| formula | symmetry | case | functional | remark | result |
|---|---|---|---|---|---|
| PbCdTe2 | P-4m2 | - | WC | - | calculated band gap 0.58 eV |
| Cr2CN | Pmmn | - | r²SCAN | - | volume 8.2 Å³ per atom |
| C18H12CuS12 | P-1 | - | PBEsol+D3(BJ) | - | density of states within about 0.4 eV of the Fermi level 0.139 states/eV per atom |
| Nb3TeI7 | P3m1 | -0.8% strain applied along the [11-20] axis | r2SCANh | - | calculated band gap 1.17 eV |
| NbFeAs | P-62m | - | GGA-PBEsol | not the ground state | elastic constant C44 107.4 GPa; Poisson's ratio (Hill average) 0.317; longitudinal speed of sound in a polycrystal 6.288 km/s; transverse speed of sound in a polycrystal 3.253 km/s; elastic Debye temperature 453.2 K |
| MgZn6Se5Te2 | R3m | -1.6% (0001) biaxial strain | GGA-PBEsol | - | energy relative to the unstrained cell 4.759 meV/atom; mean in-plane stress, positive in tension -1.872 GPa |
| TiNi2Si6 | P-3m1 | -1% (0001) biaxial strain | rev-vdW-DF2 | - | density of states within about 0.2 eV of the Fermi level 0.392 states/eV per atom |
| Mg3ZnPb2S4Se2 | P1 | +0.75% (001) biaxial strain | HSE06 | - | volume 26.7 Å³ per atom |
| C16H8N2 | P-1 | pressure: 4 GPa | SCC-DFTB+LJ (tight binding) | doubtful | hole mass (harmonic mean over directions) 5.657 m_e |
| CdZnS2 | P3m1 | +2% biaxial strain in the (0001) plane | GGA-PBEsol | - | lattice constant a 4.016 Å; lattice constant c 19.31 Å; density 4.467 g/cm³; mean distance to the nearest neighbour 2.397 Å; shortest distance from S to its first shell of neighbours 2.322 Å; longest distance from S to its first shell of neighbours 2.525 Å |
| ZrTeSe | P-3m1 | - | r2SCAN+D3(BJ) | - | bulk modulus 30 GPa |
| CdHg2ZnTe4 | I-4 | +1.6% (001) biaxial strain | SOGGA | - | volume 32.6 Å³ per atom |
| Al8N4AsP3 | Cm | - | PET-OMAD-S (machine-learned potential) | - | formation energy -0.75 eV per atom |
| Ca2ZrSnS6 | P21/c | +1.6% biaxial strain in the (001) plane | GGA-PBEsol | - | hole mass (harmonic mean over directions) 0.529 m_e; energy relative to the unstrained cell 4.354 meV/atom; mean in-plane stress, positive in tension 2.049 GPa |
| Pt2Ni2CuRu3 | I4mm | - | HISS | - | volume 12.8 Å³ per atom |
| NaCdCl3 | R-3 | - | GGA-PBEsol | - | static dielectric constant 7.3 |